Calculated properties

a-In–Ga–Zn–O with cation ratio In:Ga:Zn = 1:1:4, O atom (of a hydroxyl; neighbours Zn at 2.01 Å (which has 4 O), Zn at 2.12 Å (4 O), In at 2.14 Å (5 O); H at 1.011 Å; 1.01 Å from the defect) at interstitial H (charge +1; as a hydroxyl; nearest metals Zn at 2.3 Å, Zn at 2.4 Å, Zn at 2.4 Å, In at 2.5 Å and Zn at 2.6 Å), 1 eV broadening, energies calibrated against the measured ZnO peak
functional: r2SCAN with a full core hole
remark: such values missed their lab check; a learned potential made the glass; includes a lasting rearrangement of the glass
photon energy at which the O K-edge absorption cross section first reaches 0.25 Mb: 533.15 eV
E_centroid (O K-edge XAS, 528–548 eV): 539.67 eV
energy position of peak 1 of 2 in the O K-edge X-ray absorption near-edge structure: 538.8 eV
O K-edge photoabsorption peak location (no. 2 of 2): 545.8 eV

pristine α-Al2O3(0001), surface Al atom (bonded to 3 O, and to O of the adsorbate; 0.2 Å above the adsorbate-free surface's top heavy atom) beside reacted SiMe3(OH) (split into C2H7OSi (on Al and O) and CH3 (on Al)), at a coverage of 0.73/nm²
functional: r2SCAN on r2SCAN+rVV10 geometries
remark: other products may be lower
Bader effective charge of aluminum in the ground state: 2.47 e
final-state Bader charge of Al, including the core-hole charge: 2.97 e

bare (110) face of molybdenum, reaction Mo(NtBu)2(NMe2)2 → Mo(NtBu)2(NMe2)* + NMe2* (Mo(NtBu)2(NMe2)2 = bis(tert-butylimido)bis(dimethylamido)molybdenum) at a full inhibitor layer of trimethoxy(propyl)silane (bound by Si(nPr)(OMe)3 → SiC5H13O2* + CH2O* + ½ H2; 2.0 per nm²), 1.54 nm² slab cell, gas phase at 10 Pa
functional: transition-state theory on r2SCAN+rVV10
remark: not checked against measurements; the inhibitors move aside, over an unknown barrier; with estimated vibrations
Arrhenius activation energy of the reaction from the adsorbed state at 250 °C: 2.53 eV
log10(A / s⁻¹) for the reaction from the adsorbed state at 250 °C: 8.5
base-10 logarithm of the unimolecular rate constant from the adsorbed state in s⁻¹ at 250 °C: -15.9
log10 of the one-way (forward) rate per site in s⁻¹ at 250 °C, with no reverse reaction: -24.0

C2H2/anatase-TiO2(101), clean surface, molecular adsorbate, areal density 0.86 nm⁻²
functional: rev-vdW-DF2//r2SCAN+rVV10
E_slab+ads − E_slab − E_ads,free: -0.48 eV

4H-SiC, interstitial H complexed with a substitutional P impurity at the Si site, 4H polytype, charge +1, spin 1/2, on the hexagonal site of Si, about C3v symmetry, nucleus: C with 4 Si at 1.87 to 1.90 Å, 3.55 Å from the atom with the most spin, mean of 3 alike
functional: r2SCAN on HSE06 geometries
remark: this charge is never the stable one; in a test radical the isotropic part was over 25% off the all-electron value
A_iso(¹³C): 4.41 MHz
dipolar ¹³C hyperfine coupling constant T (A∥ = a_iso + 2T): 0.23 MHz

gaseous MoCl3(NEtMe)⁻, quartet, anion of: trichloro(ethylmethylamido)molybdenum
functional: ωB97X-D3(BJ)
minimum Mo–Cl distance between central atom and ligand: 2.349 Å
max. central atom-ligand distance d(Mo-Cl): 2.411 Å
Mo–N interatomic distance: 1.941 Å
smallest chlorine–molybdenum–chlorine angle: 97 deg
max. bond angle Cl-Mo-Cl: 146 deg
smallest Cl–Mo–N bond angle: 97 deg

entrance complex for the WF5 + SiH3F abstraction channel of the gas-phase WF6 + SiH3 reaction, spin doublet
functional: ωB97X-D3(BJ)
S − ΣS(free reactants) at 298 K, 1 bar: -72.2 J/(mol K)
sum of Hirshfeld charges on the atoms of the first reactant: 0.02 e
net spin population on the first reactant fragment: 0.01

SiFI* ⟶ SiI* + F* at the Si-terminated (011) facet of PtSi (lattice constants b < a < c)
functional: rev-vdW-DF2
remark: this method missed its lab check
forward barrier Ea,fwd, referenced to the adsorbed reactant: 0.58 eV